## ZnO (P63mc) with Ce on 2.78% of the Zn sites (1.2×10²¹ cm⁻³), periodic array of neutral dopants, at the undoped r2SCAN lattice, site symmetry m, no spin-orbit coupling
r²SCAN results
remark: not checked against measurements; another form is close in energy, and other methods may prefer it
mean energy of the second-lowest majority-spin Ce f level in the conduction band (above the valence band edge): 3.59 eV
bottom of the second-lowest majority-spin Ce f level in the conduction band (above the valence band edge): 3.18 eV
top of the second-lowest majority-spin Ce f level in the conduction band (above the valence band edge): 4.04 eV
filling of the second-lowest majority-spin Ce f level in the conduction band: 0.0 %
share on Ce of the second-lowest majority-spin Ce f level in the conduction band: 84 %